{"compound": "rock salt lead polonide", "system": "(110) face, film thickness 13.9 Å", "method": "PBEsol", "ionization potential [eV]": 4.6}
{"compound": "MgVN2 (magnesium vanadium nitride)", "space_group": "R-3m, #166", "system": "(11-20) face, film thickness 5.8 Å", "method": "HSE06", "ionization potential [eV]": 3.6}
{"compound": "ScOI", "system": "Br substituting for I (2-fold site) in a sheet, 12.5% Br", "method": "optB88-vdW", "remark": "doubtful", "ionization potential [eV]": 6.0}
{"compound": "Na2PtS2 (sodium platinum sulfide)", "space_group": "Immm, #71", "system": "(010) face, film thickness 16.5 Å", "method": "mTASK", "ionization potential [eV]": 4.7}
{"compound": "RbBa2TaO5 (rubidium barium tantalum oxide)", "space_group": "Immm, #71", "system": "(100) face, film thickness 8.1 Å", "method": "TASK", "ionization potential [eV]": 3.2}
{"compound": "ordered Mg0.25Hg0.75Te", "space_group": "R3m, #160", "system": "(11-20) face, film thickness 9.2 Å", "method": "r2SCAN", "ionization potential [eV]": 5.3}
{"compound": "As2 Ga3 P1", "space_group": "Cc, #9", "system": "(010) face, film thickness 5.9 Å", "method": "PBEsol", "ionization potential [eV]": 5.1}
{"compound": "Pb3 Se1 Sn2 Te4", "space_group": "I4/mmm, #139", "system": "(100) face, film thickness 8.9 Å", "method": "BEEF-vdW", "ionization potential [eV]": 4.7}